Sb3P in P-1 | HSE06+D3(BJ) | E_form 0.1 eV/atom
Ti2C in R-3m | r²SCAN | E_form -0.8 eV/atom
Ca2SeH2 in I4/mmm, no. 139 | RPA@r2SCAN | E_form -1.3 eV/atom
full-Heusler LiIrGa2 | PET-OMat-S (machine-learned potential) | E_form -0.5 eV/atom
Ni2PtAl3 in Cmmm, no. 65 | HSE | E_form -0.8 eV/atom
KLiMg2As2 in P4mm | r2SCAN+D3(BJ) (remark: doubtful: it includes the strain energy of another functional's geometry) | E_form -0.8 eV/atom
TaZrVN3 in P3, no. 143 | GGA-PBEsol | E_form -1.3 eV/atom
Na2LiS3 in Cm, no. 8 | r2SCAN+D3(BJ)-ATM (remark: doubtful: it includes the strain energy of another functional's geometry) | E_form -1.0 eV/atom